Hf0.5Zr0.5O2 in the tetragonal P42/nmc structure with Sc replacing 6.25% of the cations and Cl replacing 3.12% of the anions, fully relaxed, single Hf15Zr15Sc2O62Cl2 SQS / r2SCAN+rVV10 (remark: the tetragonal cell is distorted, and is tetragonal only on average) / average Z*_Born(Sc): 3.83 e / average Z*_Born(Hf): 5.24 e / average Z*_Born(Zr): 5.33 e / average Z*_Born(O): -2.64 e / average Z*_Born(Cl): -1.22 e